DFT results

Task: estimate the r2SCAN+rVV10 result for the ligand transfer F* + AlCl(CH3)2 → CH3* + AlFCl(CH3), which hands CH3 to a top Hf atom (originally bonded to 6 F) on non-crystalline HfF4 (1.39 nm² cell) (remark: one site of one small amorphous model).
Answer: Bader charge of the reacting F atom at the transition state -0.85 e, Bader charge of the reacting Hf atom at the transition state 2.79 e, Bader charge of the reacting Al atom at the transition state 2.48 e and Bader charge of the reacting C atom at the transition state -0.69 e

Task: estimate the r2SCAN+rVV10 result for the ligand transfer F* + SiHCl(CH3)2 → Cl* + SiHF(CH3)2, which hands Cl to a top Ga atom (originally bonded to 5 F) on amorphous GaF3 (1.39 nm² cell) (remark: one site of one small amorphous model).
Answer: Bader charge of the reacting F atom at the transition state -0.80 e, Bader charge of the reacting Ga atom at the transition state 2.13 e, Bader charge of the reacting Si atom at the transition state 2.90 e and Bader charge of the reacting Cl atom at the transition state -0.61 e